F on O's site next to Si on Hf's site in HfZrO4 [Pc] (polar orthorhombic phase, Hf and Zr in alternate (001) planes, charge +1, at a 3-fold site of O, C1 symmetry, atom: the defect's F, with 1 Hf and 1 Zr as neighbours) was studied in r²SCAN, where its Hf–F–Zr bond angle equals 133 deg.